First-principles data

We ran r²SCAN on CoGe2 (cobalt digermanide) (space group P42/mnm) ((001)-plane biaxial strain: +3%, cell clamped out of plane) and found that its calculated band gap is 0.00 eV. As measured, unstrained CoGe2 (phase not stated) has a band gap of 0 eV (metallic, no gap).

We ran HSE06 on an atomically thin sheet of K2O (dipotassium oxide) and found that its calculated band gap is 1.28 eV.

We ran rev-vdW-DF2 on Ta2GaSe2 (space group R-3m) (-1.5% biaxial strain in the (0001) plane) and found that its calculated band gap is 0.00 eV.

We ran r²SCAN on Br2 Cu1 Fe1 I2 (space group P1) (under biaxial strain of +2% in the (010) plane) and found that its calculated band gap is 0.84 eV.

We ran HSE06 on Hg1 Mg1 P4 Sn2 (space group I-4) and found that its calculated band gap is 1.36 eV.

We ran HSEsol on YCo (space group Cmcm) (-3% uniaxial strain along [100]) and found that its calculated band gap is 0.00 eV.

When Ba4 S8 Sb1 Y1 (space group Cmmm) is calculated with GW (G₀W₀@HSE06), the calculated band gap is 2.02 eV.

When F6 Pt1 Zn1 (space group R-3) (using the NiPtF6 cell parameters) is calculated with B3LYP, the calculated band gap is 4.64 eV.